Cu3Ge [P63/mmc] was studied in r²SCAN, where its a-axis lattice constant equals 5.237 angstrom and its length of lattice vector c equals 4.168 angstrom. In experiments on it, a = 4.169, c = 7.499 Å (D0_18, phase stable above 636 C).
Ga substituting for In in Ni3Au2In2 [R-3m] (12.5% Ga) was studied in r²SCAN, where its a-axis lattice constant equals 4.316 angstrom, its length of lattice vector c equals 20.18 angstrom, its ⟨d⟩ from the doped site to its 10 NNs equals 2.627 angstrom and its relative change in volume per atom equals -1.386 %.
Within HSE06, TaVIr2Ge2 [Pm] is found to have an a-axis lattice constant of 8.306 angstrom, a unit-cell edge length b of 4.161 angstrom and a length of lattice vector c of 12.46 angstrom.
Within r²SCAN, Ge substituting for C (next to 6 Cr) in TaCrGaC [P-3m1] (1 in 8) (remark: doubtful: the cells may be in different spin or electronic states, so their differences needn't come from the stated change) is found to have an a-axis lattice constant of 3.088 angstrom, a length of lattice vector c of 13.12 angstrom, a ⟨d⟩ from the doped site to its 6 NNs of 2.322 angstrom and a relative change in volume per atom of 7.405 %.
ordered Ga0.25Al0.75Sb [Cc] was studied in r²SCAN, where its a-axis lattice constant equals 8.729 angstrom, its unit-cell edge length b equals 17.44 angstrom and its length of lattice vector c equals 7.551 angstrom.
A slab model of the (11-20) surface of InHf4C2Sb (about 8 Å thick (on the ordered crystal's own axes)) was studied in PBEsol, where its a-axis lattice constant equals 5.762 angstrom, its unit-cell edge length b equals 14.25 angstrom, its mean nearest-neighbor separation equals 2.378 angstrom and its geometric thickness (center to center of the outermost atoms) equals 7.612 angstrom.
Pb substituting for Pd (site 3 of 4) in Pd2BiO4 [P-1] (1 in 8) was studied in r²SCAN, where its a-axis lattice constant equals 5.685 angstrom, its unit-cell edge length b equals 6.264 angstrom, its length of lattice vector c equals 6.672 angstrom, its ⟨d⟩ from the doped site to its 4 NNs equals 2.415 angstrom and its relative change in volume per atom equals 4.616 %.
Substitutional Bi on the Se site in a sheet of ordered In0.5Ga0.5Se0.5Te0.5 (1 in 9) was studied in r²SCAN, where its a-axis lattice constant equals 4.044 angstrom, its geometric thickness (center to center of the outermost atoms) equals 5.836 angstrom, its ⟨d⟩ from the doped site to its 3 NNs equals 2.736 angstrom and its change in the in-plane area per atom equals -1.004 %.